DFT results

r2SCAN meta-GGA gives AlBGeO<sub>5</sub> [Pnnm] a ρ of 4.08 g/cm3, an energy relative to the most stable decomposition products of 66 meV per atom and an E<sub>coh</sub> per atom of 5.95 eV per atom.
r2SCAN meta-GGA predicts that AsK<sub>3</sub>La<sub>2</sub>S<sub>2</sub> [R-3m] has a ρ of 2.82 g/cm3, an energy relative to the most stable decomposition products of 18 meV per atom, an E<sub>coh</sub> per atom of 3.94 eV per atom and an electronic density of states at the Fermi level N(E<sub>F</sub>) of 0.37 per eV per atom.
r2SCAN+rVV10 predicts that LaS<sub>2</sub>Tl [R-3m] has a ρ of 5.86 g/cm3, an energy relative to the most stable decomposition products of 5 meV per atom and an E<sub>coh</sub> per atom of 4.91 eV per atom.
r2SCAN meta-GGA gives MgNi2Sn [Fm-3m] a ρ of 7.58 g/cm3, an energy relative to the most stable decomposition products of 14 meV per atom, an E<sub>coh</sub> per atom of 3.80 eV per atom and an electronic density of states at the Fermi level N(E<sub>F</sub>) of 0.48 per eV per atom.